Calculated properties

[DFT-PBE] MnFeCoPd (Amm2, orthorhombic), +3% biaxial strain parallel to (001): lattice constant a = 4.305 Å, lattice constant b = 6.171 Å, lattice constant c = 8.267 Å, density = 8.352 g/cm³, mean distance to the nearest neighbour = 2.530 Å, shortest distance from Mn to its first shell of neighbours = 2.544 Å
[DFT-PBEsol] BaHF (F-43m): lattice constant a = 6.189 Å, density = 4.408 g/cm³, mean distance to the nearest neighbour = 2.680 Å
[DFT-PBEsol] cubic barium zirconate (Pm3̄m, cubic), 8 GPa, relaxed from P4mm: lattice constant a = 4.129 Å, density = 6.524 g/cm³, mean distance to the nearest neighbour = 2.235 Å, shortest distance from Zr to another atom = 2.064 Å; vs measured: BaZrO3 (cubic perovskite, Pm-3m) at ambient pressure: a = 4.192 Å; BaZrO3 (cubic, Pm-3m) at ambient pressure: density 6.26 g/cm³ (theoretical density)
[PBE+U] NaNi₂O₃ (C2/m, monoclinic): lattice constant a = 5.314 Å, lattice constant b = 8.979 Å, lattice constant c = 5.334 Å, β of the conventional cell = 110.8 °
[DFT-PBEsol] RhCo₇ (C2/m, monoclinic), uniaxial strain ∥ [001]: -2%: lattice constant a = 8.608 Å, lattice constant b = 5.029 Å, lattice constant c = 4.217 Å, density = 9.891 g/cm³, mean distance to the nearest neighbour = 2.433 Å, shortest distance from Co to its first shell of neighbours = 2.412 Å
[DFT-r2SCAN] ordered Ta₀.₄Nb₀.₆N (C2/m, monoclinic), at 4 gigapascals: lattice constant a = 10.31 Å, lattice constant b = 3.072 Å, lattice constant c = 7.839 Å, density = 11.10 g/cm³, mean distance to the nearest neighbour = 2.150 Å, shortest distance from N to its first shell of neighbours = 2.114 Å
[PBE+D3(BJ)] NbW₂MoS₈ (P3m1, trigonal), -2% biaxial strain parallel to (0001): lattice constant a = 3.123 Å, lattice constant c = 24.18 Å, density = 6.608 g/cm³, mean distance to the nearest neighbour = 2.406 Å, shortest distance from Mo to its first shell of neighbours = 2.393 Å, longest distance from Mo to its first shell of neighbours = 2.393 Å
[rev-vdW-DF2] Al₃B₅N₈ (Pmm2, orthorhombic), at 1.5 gigapascals: lattice constant a = 2.702 Å, lattice constant b = 6.075 Å, lattice constant c = 9.696 Å, density = 2.578 g/cm³, mean distance to the nearest neighbour = 1.525 Å, shortest distance from N to its first shell of neighbours = 1.385 Å
[PBE+D3(BJ)] ordered W₀.₅Mo₀.₅Se₂ (Pmma, orthorhombic), +3% biaxial strain parallel to (100): lattice constant a = 12.61 Å, lattice constant b = 3.378 Å, lattice constant c = 5.853 Å, density = 7.934 g/cm³, mean distance to the nearest neighbour = 2.550 Å, shortest distance from W to its first shell of neighbours = 2.547 Å
[DFT-r2SCAN] LaBiAl2O6 (R32): lattice constant a = 5.366 Å, lattice constant c = 13.04 Å, density = 7.626 g/cm³, mean distance to the nearest neighbour = 2.012 Å, shortest distance from Bi to its first shell of neighbours = 2.405 Å, longest distance from Bi to its first shell of neighbours = 2.405 Å
[DFT-PBEsol] Hf₂TiNbN₄ (Cmmm, orthorhombic), +1% biaxial strain parallel to (001): lattice constant a = 6.312 Å, lattice constant b = 8.890 Å, lattice constant c = 3.080 Å, density = 10.64 g/cm³, mean distance to the nearest neighbour = 2.187 Å, shortest distance from N to its first shell of neighbours = 2.160 Å
[rev-vdW-DF2] Pb₂BiTaO₆ (Pmm2, orthorhombic), at 1.5 gigapascals: lattice constant a = 3.941 Å, lattice constant b = 7.938 Å, lattice constant c = 5.281 Å, density = 9.050 g/cm³, mean distance to the nearest neighbour = 2.090 Å, shortest distance from Bi to its first shell of neighbours = 2.221 Å
[DFT-PBE] PtNiSi (F4̄3m, cubic), at 20 gigapascals: lattice constant a = 5.446 Å, density = 11.59 g/cm³, mean distance to the nearest neighbour = 2.358 Å, shortest distance from Si to its first shell of neighbours = 2.358 Å, longest distance from Si to its first shell of neighbours = 2.358 Å, change in volume = -8.856 %
[PBE+D3(BJ)] In4Te2SeS (P3m1): lattice constant a = 4.146 Å, lattice constant c = 16.71 Å, density = 5.511 g/cm³, mean distance to the nearest neighbour = 2.715 Å, shortest distance from Te to its first shell of neighbours = 2.810 Å, longest distance from Te to its first shell of neighbours = 2.813 Å
[PBE+U] Y₂NiBiO₇ (Imma, orthorhombic): lattice constant a = 7.283 Å, lattice constant b = 7.489 Å, lattice constant c = 10.44 Å
[DFT-r2SCAN] ScInO3 (R-3): lattice constant a = 5.432 Å, lattice constant c = 14.44 Å, density = 5.609 g/cm³, mean distance to the nearest neighbour = 2.085 Å
[PBE+D3(BJ)] trigonal tellurium (P3₁21, trigonal): lattice constant a = 4.293 Å, lattice constant c = 5.963 Å, density = 6.681 g/cm³, mean distance to the nearest neighbour = 2.908 Å, shortest distance from Te to its first shell of neighbours = 2.908 Å, longest distance from Te to its first shell of neighbours = 2.908 Å; vs measured: a = 4.457, c = 5.927 Å (hexagonal), density 6.24 g/cm³ (hexagonal (trigonal symmetry), 298 K)
[DFT-PBEsol] LaYAl₂O₆ (R32, rhombohedral): lattice constant a = 5.321 Å, lattice constant c = 12.88 Å, density = 5.960 g/cm³, mean distance to the nearest neighbour = 1.987 Å, shortest distance from La to its first shell of neighbours = 2.391 Å, longest distance from La to its first shell of neighbours = 2.391 Å
[DFT-PBE] Hf₃ZrCN₃ (R3m, rhombohedral), uniaxial strain ∥ [0001]: +0.5%: lattice constant a = 3.236 Å, lattice constant c = 31.91 Å, density = 11.72 g/cm³, mean distance to the nearest neighbour = 2.270 Å, shortest distance from Zr to its first shell of neighbours = 2.306 Å, longest distance from Zr to its first shell of neighbours = 2.361 Å
[DFT-PBEsol] Cd₂Hg₆SeSTe₆ (R3m, rhombohedral): lattice constant a = 9.018 Å, lattice constant c = 22.20 Å, density = 7.345 g/cm³, mean distance to the nearest neighbour = 2.697 Å
[DFT-PBEsol] MgScGe2 (Amm2): lattice constant a = 3.746 Å, lattice constant b = 4.041 Å, lattice constant c = 9.974 Å, density = 4.719 g/cm³, mean distance to the nearest neighbour = 2.665 Å, shortest distance from Sc to its first shell of neighbours = 2.771 Å
[DFT-PBEsol] Zr2N2O (I4/mmm): lattice constant a = 3.991 Å, lattice constant c = 11.02 Å, density = 4.283 g/cm³, mean distance to the nearest neighbour = 2.035 Å, shortest distance from N to its first shell of neighbours = 2.149 Å, longest distance from N to its first shell of neighbours = 2.149 Å
[DFT-PBE] h-magnesium oxide (P6₃/mmc, hexagonal), uniaxial strain ∥ [0001]: +2.25%: lattice constant a = 3.498 Å, lattice constant c = 4.326 Å, density = 2.921 g/cm³, mean distance to the nearest neighbour = 2.019 Å, shortest distance from Mg to its first shell of neighbours = 2.019 Å, longest distance from Mg to its first shell of neighbours = 2.163 Å; vs measured: unstrained MgO (periclase, Fm-3m): density 3.5 g/cm³
[DFT-PBE] SmMn₁₆Co₁₂ (I4̄3m, cubic): lattice constant a = 8.746 Å